Simulation summary

Calculations on CoRhPd2 (P-6m2) (double counting: fixed, bands: r2scan, kelvin: 600) with r2SCAN+DMFT at 600 K with a fixed double counting, paramagnetic yield a gap in the paramagnetic DMFT spectral function of 0.0 eV, a largest dynamically screened local magnetic moment along a single axis in the paramagnetic phase (DMFT) of 1.57 μ_B and a highest DMFT-calculated instantaneous local moment along the quantization axis of 1.88 μ_B.
With PBEsol+DMFT at 600 K, paramagnetic, we obtain for CrNV (P4/nmm, #129) (double counting: following, bands: pbesol, kelvin: 600) a gap in the paramagnetic DMFT spectral function of 0.0 eV, a DMFT mass enhancement of 1.32, a DMFT electronic specific heat coefficient per formula unit of 4.4 mJ/(mol K²), a largest dynamically screened local magnetic moment along a single axis in the paramagnetic phase (DMFT) of 0.16 μ_B and a highest DMFT-calculated instantaneous local moment along the quantization axis of 1.94 μ_B.